DFT results

Q: What does r2SCAN molecular dynamics give for the recoil ejection of GeO from the surface of clean Ge(100)-p(2×2) buckled-dimer surface after addition of 0.8 O atoms per nm² (kick along the outward normal to the group GeO as a whole with ligands that it shared with its neighbours, which has 2 Ge-Ge and 1 O-Ge bonds to the surface and whose Ge lies 0.07 Å below the highest atom, 1.28 nm² cell at 0 K, one trajectory after a recoil of 5.461 eV)?
A: The rise of the GeO (at 15.89 fs) is 0.520 Å, the rise of the GeO (at 36.34 fs) is 1.05 Å, the rise of the GeO (at 63.34 fs) is 1.55 Å, the rise of the GeO (at 90.34 fs) is 2.03 Å, the rise of the GeO (at 117.34 fs) is 2.51 Å and the rise of the GeO (at 156.34 fs) is 3.03 Å.